Computed values

HSE06-D3//r2SCAN+rVV10 run on HfCp(NMe2)3 adsorbed on α-cristobalite SiO2(101) with 4.9 single silanols per nm², coverage 0.61 per nm², intact (remark: the same calculation in r2SCAN+rVV10 missed its lab check) finished: E_slab+ads − E_slab − E_ads,free = -1.18 eV
ωB97X-D3(BJ) run on gas-phase oxidative addition RhCp(CO) + CH4 → RhH(CH3)Cp(CO) finished: C···H distance for the cleaved bond in the product = 2.36 Å, C-H Mayer BO (cleaved bond, product) = 0.05, length of the new rhodium–carbon bond in the reaction product = 2.08 Å, Mayer bond order of the new Rh-C bond in the product = 0.96, length of the new rhodium–hydrogen bond in the reaction product = 1.54 Å, Mayer bond order of the new Rh-H bond in the product = 0.86
LAK on r2SCAN geometries run on low-density a-InGaZnO4 (ρ = 5.24 g/cm³), Ga atom (bonded to 5 O; to 4 O without the defect; 2.40 Å from the defect) at interstitial H (charge -1; as a hydroxyl; nearest metals Ga at 2.4 Å, Zn at 2.8 Å, In at 2.9 Å, Ga at 3.0 Å and Ga at 3.2 Å) (remark: such values missed their lab check; a learned potential made the glass; it may ionize in a larger cell; metals trap two of the electrons, and in HSE06 such forms are almost never as stable as charge +1; includes a lasting rearrangement of the glass) finished: ⁷¹Ga C_Q = -19.8 MHz
r2SCAN on r2SCAN+rVV10 geometries run on free-standing (110) slab of monoclinic (P21/c) ZrO2 with 8 cation layers, each surface carrying 3 added NH3 per 39 Å² (remark: not checked against measurements) finished: surface energy σ (mean of both faces, relative to the crystal and free NH3 at 0 K) = 0.31 J m-2, relative energy ΔE taking the bulk m-phase (P21/c) and isolated NH3 at 0 K as zero = 92.8 meV per cation, energy of adsorption on the initially bare film, per NH3 (negative when energetically favoured) = -0.949 eV
ωB97M-V//ωB97X-D3(BJ) run on the gas-phase dissociative ionization e⁻ + AsBr2 → AsBr⁺ + Br + 2 e⁻ (remark: not checked against measurements) finished: 0 K thermochemical threshold energy = 11.21 eV
DFT-HSE06 run on β-Ga2O3 [C2/m], vacancy of Ga, charge +2, spin 3/2, on the Ga site with 4 O at a mean 1.84 Å, about C1 symmetry, nucleus: Ga with 6 O at 1.92 to 2.09 Å, 2.0 Å from the atom with the most spin (remark: a lower, rearranged state exists; the state is in doubt; the ground state is unsure; the isotropic part lacks core polarization) finished: isotropic hf interaction constant a of ⁶⁹Ga = -25.7 MHz, ⁶⁹Ga anisotropic hyperfine parameter b (A∥ = a + 2b) = -0.29 MHz
r2SCAN on HSE06 geometries run on 4H-CSi, cobalt in an interstitial position, 4H polytype, charge +1, spin 1, about C3v symmetry, nucleus: Si with 4 C at 1.86 to 1.93 Å and 1 Co at 2.52 Å, 2.52 Å from the atom with the most spin, mean of 3 alike finished: site spin magnetisation (Voronoi-cell integration) = 0.002 electrons
DFT-r2SCAN run on O at the bcc Mo Σ13 (431)[-111] symmetric tilt boundary, area per solute atom of 1.01 nm² (remark: this method missed its lab check) finished: E_seg,min (from a bulk Mo interstitial site, negative if bound) = -2.27 eV
PBEsol on rescaled r2SCAN geometries run on tungsten carbide WC [P-6m2] (remark: not checked against measurements) finished: ballistic conductance per cross-sectional area of the bulk crystal for [2-1-10] transport at 300 K = 0.303 ×10¹⁵ S/m²
r2SCAN+rVV10 on rescaled rev-vdW-DF2 geometries run on Nb-doped Ir(111) (one substitutional dopant, site 4.4 Å below the surface) (remark: the same calculation in rev-vdW-DF2 missed its lab check on pure metals) finished: E_sub (Nb replacing Ir, solid Nb and Ir as references) = -2.23 eV
ωB97M-V//ωB97X-D3(BJ) run on gas-phase H-loss channel [AlH2F]⁺ → [AlHF]⁺ + H (remark: not checked against measurements) finished: E_diss at 0 K = 0.23 eV
DFT-PBEsol run on tetragonal P42/nmc phase of ZrO2 with Gd (6.25% of cation sites) and Ce (3.12% of cation sites), charge-balanced by vacancies on 1.56% of the O sublattice, fully relaxed, single Zr29Gd2CeO63 SQS (remark: not checked against measurements) finished: short lattice constant of the pseudocubic cell = 5.104 Å, bpc (apc ≤ bpc ≤ cpc) = 5.116 Å, length of the longest pseudocubic cell edge = 5.163 Å